Computed values

RPBE + harmonic transition-state theory on rescaled r2SCAN geometries and vibrations run on tetragonal tantalum (Ta) [P4₂/mnm, #136], H diffusing interstitially, over-barrier hopping only, along the fastest axis, only slightly anisotropic (remark: the same calculation in r2SCAN missed its lab check on activation energies) finished: log10 of the diffusion coefficient in m²/s at 100 °C = -12.2, log10 of the diffusion coefficient in m²/s at 400 °C = -9.4, log10 of the diffusion coefficient in m²/s at 800 °C = -8.3, Arrhenius activation energy E_a of diffusion at 400 °C = 0.44 eV, log10 of the diffusion pre-exponential factor D_0 (m²/s) at 400 °C = -6.2
HSE06 hybrid DFT run on cassiterite (tin dioxide), Sn-site vacancy, N↑ − N↓ equivalent to 2 μB at q = -2 and 1 μB at q = -3 (remark: one charge is never the lowest (negative U)) finished: triple acceptor level (-2/-3) above E_v = 2.20 eV, triple acceptor level (-2/-3) below E_c = 0.66 eV
G0W0@ωB97X-D3(BJ)//ωB97X-D3(BJ) run on gaseous GeH2(iPr), name: dihydrido(isopropyl)germanium (remark: not checked against measurements) finished: binding energy of the occupied level numbered 1 from the HOMO, degenerate sets counted once = 8.1 eV, binding energy of the occupied level numbered 2 from the HOMO, degenerate sets counted once = 10.3 eV, binding energy of the occupied level numbered 3 from the HOMO, degenerate sets counted once = 10.6 eV, binding energy of the occupied level numbered 4 from the HOMO, degenerate sets counted once = 11.7 eV, binding energy of the occupied level numbered 5 from the HOMO, degenerate sets counted once = 12.0 eV, binding energy of the occupied level numbered 6 from the HOMO, degenerate sets counted once = 12.5 eV
binary-encounter-Bethe (BEB) theory on G0W0 levels//ωB97X-D3(BJ) run on gaseous SeO3, name: selenium trioxide (remark: not checked against measurements) finished: total ionization cross section at an incident electron energy of 15 eV = 0.309 Å², total ionization cross section at an incident electron energy of 20 eV = 1.62 Å², total ionization cross section at an incident electron energy of 30 eV = 3.93 Å², total ionization cross section at an incident electron energy of 50 eV = 6.28 Å², total ionization cross section at an incident electron energy of 70 eV = 7.11 Å², total ionization cross section at an incident electron energy of 100 eV = 7.33 Å²